Computed values

Calculations on TlCuO (Cccm) with r2SCAN+U yield a total magnetic moment per atom of 0.0 μ_B/atom. Calculations on ScSiTe3 (No. 148) (temperature: 600, bands: hse06, carriers: electrons, doping: 19) with AMSET without the carriers' screening of phonons (r2SCAN's bands fitted to HSE06's, with spin-orbit coupling) yield a Seebeck coefficient calculated with AMSET at 600 K and an electron concentration of 10¹⁹ cm⁻³ of -460 μV/K, a peak n-type thermoelectric power factor S²σ at 600 K from AMSET of 21.0 μW/(cm K²), an AMSET-calculated best-axis power factor (PF) at 600 K, maximized over electron concentration of 31.5 μW/(cm K²), an n-type power factor anisotropy at 600 K (AMSET, best-axis peak over worst-axis value at the same doping) of 632.2 and a maximum n-type thermoelectric figure of merit at 600 K for an assumed κL of 0.86. With r2SCAN, we obtain for the (010) surface of CdSnO3 (Pnma) a surface energy per unit area of 1.3 J m-2. With r2SCAN+rVV10, we obtain for K2MgH4 (No. 139) a mass density of 1.65 g/cm³, a formation energy with respect to competing phases of -5 meV per atom and an E_coh of 2.23 eV per atom. Calculations on Ti3AlB8 (P6/mmm) with r2SCAN yield a volume of 9 Å³ per atom. With r2SCAN, we obtain for La2CuSiAs (No. 194) (spin-orbit: if heavy) an intrinsic (phonon-limited) resistivity along the easy transport direction at 300 K of 67.50 μΩ·cm, a ratio of the resistivity along the least conductive direction to that along the most conductive of 9.37, an electrical resistivity due to phonon scattering at 77 K in the Ziman approximation, using r2SCAN with any correction for spin-orbit interaction of 14.05 μΩ·cm, a temperature coefficient of the phonon-limited resistivity at 300 K (r2SCAN, with any spin-orbit correction) of 0.368 % per K, a r2SCAN Drude scattering time τ of electrons at 300 K, including any SOC correction of 16.1 fs and a Drude plasma frequency from r2SCAN, SOC-corrected where applicable of 1.78 eV. With r2SCAN, we obtain for Sc4Os6AlSi (No. 164) a volume of 16 Å³ per atom. Calculations on Co2Pt (No. 63) with r2SCAN yield a ΔHf of -0.1 eV per atom. Calculations on BaZnGe3 (No. 107) with linear response in r2SCAN yield an electron-phonon coupling constant λ of 0.59. Calculations on a (10-10) slab of Zr3Ru2CuIn3 (No. 189) with r2SCAN yield a surface energy per unit area of 1.7 J m-2. Calculations on Hf2PbB (No. 194) (spin-orbit: if heavy) with the Boltzmann equation for a metal (r2SCAN, scaled by Ziman's formula, with PBEsol's spin-orbit correction) yield an electrical resistivity due to phonon scattering at 77 K in the Ziman approximation, using r2SCAN with any correction for spin-orbit interaction of 2.86 μΩ·cm. With r2SCAN, we obtain for the (210) surface of NaAl4W3Re4O27 (Pmc21) a work function Φ of 5.4 eV. With HSE06, we obtain for Zr3TiSn4O12 (R3m) a ΔHf of -2.5 eV per atom. Calculations on BeIrSbSe2 (No. 29) with r2SCAN+rVV10 yield a G of 73 GPa and an elastic modulus (E) of 182 GPa. With r2SCAN, we obtain for CaSiN2 (No. 33) a ΔHf of -1.4 eV per atom. Calculations on wulfenite (PbMoO4) with HSE06 yield a calculated direct band gap of 3.88 eV and a calculated band gap with SOC of 3.59 eV. Calculations on Sr2PaP3 (No. 15) with r2SCAN+rVV10 yield a G of 42 GPa and an elastic modulus (E) of 105 GPa. With r2SCAN, we obtain for ordered Ga0.25Al0.75As (No. 186) a G of 44 GPa and an elastic modulus (E) of 111 GPa. With HSE06, we obtain for PbGe4Si3 (No. 121) a calculated direct band gap of 1.01 eV. With r2SCAN+rVV10, we obtain for BaBi2 (No. 63) a mass density of 8.37 g/cm³, a formation energy with respect to competing phases of 31 meV per atom, an E_coh of 3.23 eV per atom and a total DOS at the Fermi energy of 0.24 per eV per atom. Calculations on Cu3PS4 (No. 121) (gap: HSE06, wavelength: 193, period: 100, width: 30, height: 150) with Meep, on r2SCAN with the gap of HSE06 yield an extinction ratio of the wire-grid polariser at a wavelength of 193 nm of 37.5 dB and a wire-grid polarizer transmittance at 193 nm of 24 %. As measured, FeVO4 (phase I, P-1) has a band gap of 2.1 eV. With r2SCAN+U, we obtain for FeVO4 (No. 109) a calculated direct band gap of 1.48 eV. With r2SCAN, we obtain for Pd2BeB (No. 38) an Allen-Dynes logarithmic average frequency ωln calculated with the r2SCAN functional of 18.5 meV, a r2SCAN London penetration depth λL in the clean limit of 39 nm, a coherence length ξ of the defect-free superconductor calculated with the r2SCAN functional of 740 nm, a r2SCAN superconducting gap anisotropy on the Fermi surface of 86 % and a r2SCAN product λ⟨ω²⟩ of EPC constant and mean square phonon frequency of 426 meV². With r2SCAN+DMFT at 600 K with no U on the anions, we obtain for ScTiN2 (No. 166) a DMFT optical spectral weight below 0.5 eV relative to band theory of 97 %, a DMFT-calculated visible light transmission (VLT) through a 10 nm metal layer of 75 %, a solar absorptance αs of a planar surface (DMFT) of 45 %, an optical absorption coefficient α at λ = 5000 nm (DMFT) of 55.0 per μm, a DMFT reflectance at 5000 nm of 96 % and an Eg from paramagnetic DMFT optics of 0.0 eV.